First-principles data

With r2SCAN+rVV10, we obtain for amorphous Ge23Sb18Se59 (remark: a learned potential made the glass; this method failed its lab check; its conductivities tend to be low) a Allen-Feldman thermal conductivity (100 K) of 0.143 W/(m K), a Allen-Feldman thermal conductivity (150 K) of 0.152 W/(m K), a Allen-Feldman thermal conductivity (200 K) of 0.156 W/(m K), a Allen-Feldman thermal conductivity (250 K) of 0.158 W/(m K), a Allen-Feldman thermal conductivity (400 K) of 0.160 W/(m K) and a Allen-Feldman thermal conductivity (500 K) of 0.161 W/(m K). With r2SCAN+rVV10, we obtain for melt-quenched amorphous Hf₂₈Ti₅.₃O₆₆.₇ (remark: a learned potential made the glass; this method failed its lab check; its conductivities tend to be low) a Allen-Feldman thermal conductivity (600 K) of 1.04 W/(m K). Calculations on melt-quenched amorphous InGeSe (atomic ratio In:Ge:Se = 11:19:70) with r2SCAN+rVV10 (remark: a learned potential made the glass; this method failed its lab check; its conductivities tend to be low) yield a Allen-Feldman thermal conductivity (100 K) of 0.132 W/(m K), a Allen-Feldman thermal conductivity (150 K) of 0.140 W/(m K), a Allen-Feldman thermal conductivity (200 K) of 0.143 W/(m K), a Allen-Feldman thermal conductivity (250 K) of 0.145 W/(m K), a Allen-Feldman thermal conductivity (400 K) of 0.147 W/(m K) and a Allen-Feldman thermal conductivity (500 K) of 0.148 W/(m K). With r2SCAN+rVV10, we obtain for amorphous Si60C40 at 2.468 g/cm³ (remark: a learned potential made the glass; this method failed its lab check; its conductivities tend to be low) a Allen-Feldman thermal conductivity (100 K) of 0.413 W/(m K), a Allen-Feldman thermal conductivity (150 K) of 0.625 W/(m K), a Allen-Feldman thermal conductivity (200 K) of 0.766 W/(m K), a Allen-Feldman thermal conductivity (250 K) of 0.858 W/(m K), a Allen-Feldman thermal conductivity (400 K) of 0.991 W/(m K) and a Allen-Feldman thermal conductivity (500 K) of 1.03 W/(m K). Calculations on melt-quenched amorphous Si₂₃.₆La₄.₄Zr₃.₄P₂.₄O₆₆.₃ with r2SCAN+rVV10 (remark: a learned potential made the glass; this method failed its lab check; its conductivities tend to be low) yield a Allen-Feldman thermal conductivity (100 K) of 0.360 W/(m K), a Allen-Feldman thermal conductivity (150 K) of 0.481 W/(m K), a Allen-Feldman thermal conductivity (200 K) of 0.565 W/(m K), a Allen-Feldman thermal conductivity (250 K) of 0.626 W/(m K), a Allen-Feldman thermal conductivity (400 K) of 0.740 W/(m K) and a Allen-Feldman thermal conductivity (500 K) of 0.783 W/(m K). Calculations on melt-quenched amorphous Al₁₃.₉Si₁₁.₁Hf₇.₅Zr₃.₂O₆₄.₃ with r2SCAN+rVV10 (remark: a learned potential made the glass; this method failed its lab check; its conductivities tend to be low) yield a Allen-Feldman thermal conductivity (100 K) of 0.381 W/(m K), a Allen-Feldman thermal conductivity (150 K) of 0.559 W/(m K), a Allen-Feldman thermal conductivity (200 K) of 0.693 W/(m K), a Allen-Feldman thermal conductivity (250 K) of 0.793 W/(m K), a Allen-Feldman thermal conductivity (400 K) of 0.963 W/(m K) and a Allen-Feldman thermal conductivity (500 K) of 1.02 W/(m K). With r2SCAN+rVV10, we obtain for melt-quenched amorphous Al₃₈.₄Sr₂O₅₉.₆ (remark: a learned potential made the glass; this method failed its lab check; its conductivities tend to be low) a Allen-Feldman thermal conductivity (600 K) of 1.83 W/(m K). Calculations on melt-quenched amorphous Ta₁₃.₁Te₁₈.₁O₆₈.₈ with r2SCAN+rVV10 (remark: a learned potential made the glass; this method failed its lab check; its conductivities tend to be low) yield a Allen-Feldman thermal conductivity (100 K) of 0.300 W/(m K), a Allen-Feldman thermal conductivity (150 K) of 0.394 W/(m K), a Allen-Feldman thermal conductivity (200 K) of 0.461 W/(m K), a Allen-Feldman thermal conductivity (250 K) of 0.510 W/(m K), a Allen-Feldman thermal conductivity (400 K) of 0.594 W/(m K) and a Allen-Feldman thermal conductivity (500 K) of 0.621 W/(m K). With r2SCAN+rVV10, we obtain for amorphous In47Sn31Si22 oxide (remark: a learned potential made the glass; this method failed its lab check; its conductivities tend to be low) a Allen-Feldman thermal conductivity (100 K) of 0.395 W/(m K), a Allen-Feldman thermal conductivity (150 K) of 0.509 W/(m K), a Allen-Feldman thermal conductivity (200 K) of 0.585 W/(m K), a Allen-Feldman thermal conductivity (250 K) of 0.638 W/(m K), a Allen-Feldman thermal conductivity (400 K) of 0.721 W/(m K) and a Allen-Feldman thermal conductivity (500 K) of 0.747 W/(m K). Calculations on melt-quenched amorphous Hf₂₅Si₆.₄Al₂.₄O₆₆.₃ with r2SCAN+rVV10 (remark: a learned potential made the glass; this method failed its lab check; its conductivities tend to be low) yield a Allen-Feldman thermal conductivity (100 K) of 0.351 W/(m K), a Allen-Feldman thermal conductivity (150 K) of 0.479 W/(m K), a Allen-Feldman thermal conductivity (200 K) of 0.578 W/(m K), a Allen-Feldman thermal conductivity (250 K) of 0.652 W/(m K), a Allen-Feldman thermal conductivity (400 K) of 0.776 W/(m K) and a Allen-Feldman thermal conductivity (500 K) of 0.817 W/(m K). With r2SCAN+rVV10, we obtain for melt-quenched amorphous Zr–La–O–N (31.8 at.% Zr, 5.6 at.% La, 43.8 at.% O and 18.8 at.% N) (remark: a learned potential made the glass; this method failed its lab check; its conductivities tend to be low) a Allen-Feldman thermal conductivity (600 K) of 1.05 W/(m K). Calculations on melt-quenched amorphous GeSiSe (atomic ratio Ge:Si:Se = 34:23:43) with r2SCAN+rVV10 (remark: a learned potential made the glass; this method failed its lab check; its conductivities tend to be low) yield a Allen-Feldman thermal conductivity (100 K) of 0.180 W/(m K), a Allen-Feldman thermal conductivity (150 K) of 0.196 W/(m K), a Allen-Feldman thermal conductivity (200 K) of 0.203 W/(m K), a Allen-Feldman thermal conductivity (250 K) of 0.207 W/(m K), a Allen-Feldman thermal conductivity (400 K) of 0.212 W/(m K) and a Allen-Feldman thermal conductivity (500 K) of 0.213 W/(m K). With r2SCAN+rVV10, we obtain for melt-quenched amorphous La–Al–O–N (24.3 at.% La, 19.1 at.% Al, 39.6 at.% O and 17 at.% N) (remark: a learned potential made the glass; this method failed its lab check; its conductivities tend to be low) a Allen-Feldman thermal conductivity (600 K) of 0.865 W/(m K). With r2SCAN+rVV10, we obtain for melt-quenched amorphous Si₂₅.₁Ba₁₂.₄O₆₂.₅ (remark: a learned potential made the glass; this method failed its lab check; its conductivities tend to be low) a Allen-Feldman thermal conductivity (100 K) of 0.312 W/(m K), a Allen-Feldman thermal conductivity (150 K) of 0.401 W/(m K), a Allen-Feldman thermal conductivity (200 K) of 0.464 W/(m K), a Allen-Feldman thermal conductivity (250 K) of 0.510 W/(m K), a Allen-Feldman thermal conductivity (400 K) of 0.597 W/(m K) and a Allen-Feldman thermal conductivity (500 K) of 0.629 W/(m K). With r2SCAN+rVV10, we obtain for melt-quenched amorphous Ti₁₄.₁Nb₉.₈Ta₆.₇O₆₉.₄ (remark: a learned potential made the glass; this method failed its lab check; its conductivities tend to be low) a Allen-Feldman thermal conductivity (600 K) of 1.03 W/(m K). With r2SCAN+rVV10, we obtain for melt-quenched amorphous SiN:H (72 at.% Si, 5 at.% N and 23 at.% H, mass density 2.150 g cm⁻³) (remark: a learned potential made the glass; this method failed its lab check; its conductivities tend to be low) a Allen-Feldman thermal conductivity (600 K) of 0.617 W/(m K). Calculations on melt-quenched amorphous Hf₂₀.₇Al₆.₉Zr₄.₈Si₂.₁O₆₅.₅ with r2SCAN+rVV10 (remark: a learned potential made the glass; this method failed its lab check; its conductivities tend to be low) yield a Allen-Feldman thermal conductivity (100 K) of 0.383 W/(m K), a Allen-Feldman thermal conductivity (150 K) of 0.541 W/(m K), a Allen-Feldman thermal conductivity (200 K) of 0.664 W/(m K), a Allen-Feldman thermal conductivity (250 K) of 0.755 W/(m K), a Allen-Feldman thermal conductivity (400 K) of 0.907 W/(m K) and a Allen-Feldman thermal conductivity (500 K) of 0.955 W/(m K). Calculations on melt-quenched amorphous Hf₂₅.₃Si₈O₆₆.₇ with r2SCAN+rVV10 (remark: a learned potential made the glass; this method failed its lab check; its conductivities tend to be low) yield a Allen-Feldman thermal conductivity (100 K) of 0.354 W/(m K), a Allen-Feldman thermal conductivity (150 K) of 0.484 W/(m K), a Allen-Feldman thermal conductivity (200 K) of 0.583 W/(m K), a Allen-Feldman thermal conductivity (250 K) of 0.656 W/(m K), a Allen-Feldman thermal conductivity (400 K) of 0.780 W/(m K) and a Allen-Feldman thermal conductivity (500 K) of 0.820 W/(m K). With r2SCAN+rVV10, we obtain for melt-quenched amorphous Ti₂₀.₁Al₁₅.₈O₆₄ (remark: a learned potential made the glass; this method failed its lab check; its conductivities tend to be low) a Allen-Feldman thermal conductivity (100 K) of 0.532 W/(m K), a Allen-Feldman thermal conductivity (150 K) of 0.818 W/(m K), a Allen-Feldman thermal conductivity (200 K) of 1.03 W/(m K), a Allen-Feldman thermal conductivity (250 K) of 1.19 W/(m K), a Allen-Feldman thermal conductivity (400 K) of 1.45 W/(m K) and a Allen-Feldman thermal conductivity (500 K) of 1.54 W/(m K). With r2SCAN+rVV10, we obtain for amorphous Si64Mg36 oxynitride with 63% N (remark: a learned potential made the glass; this method failed its lab check; its conductivities tend to be low) a Allen-Feldman thermal conductivity (600 K) of 1.48 W/(m K). With r2SCAN+rVV10, we obtain for melt-quenched amorphous GeSbS (atomic ratio Ge:Sb:S = 19:49:32) (remark: a learned potential made the glass; this method failed its lab check; its conductivities tend to be low) a Allen-Feldman thermal conductivity (600 K) of 0.164 W/(m K). Calculations on melt-quenched amorphous GeTeSe (atomic ratio Ge:Te:Se = 43:17:40) with r2SCAN+rVV10 (remark: a learned potential made the glass; this method failed its lab check; its conductivities tend to be low) yield a Allen-Feldman thermal conductivity (100 K) of 0.146 W/(m K), a Allen-Feldman thermal conductivity (150 K) of 0.155 W/(m K), a Allen-Feldman thermal conductivity (200 K) of 0.159 W/(m K), a Allen-Feldman thermal conductivity (250 K) of 0.161 W/(m K), a Allen-Feldman thermal conductivity (400 K) of 0.163 W/(m K) and a Allen-Feldman thermal conductivity (500 K) of 0.163 W/(m K). With r2SCAN+rVV10, we obtain for amorphous Sb19Ge12Se69 (remark: a learned potential made the glass; this method failed its lab check; its conductivities tend to be low) a Allen-Feldman thermal conductivity (600 K) of 0.147 W/(m K). With r2SCAN+rVV10, we obtain for melt-quenched amorphous Si₂₇.₈Al₃.₉Zn₃.₅O₆₄.₉ (remark: a learned potential made the glass; the cells have voids; this method failed its lab check; its conductivities tend to be low) a Allen-Feldman thermal conductivity (600 K) of 1.04 W/(m K).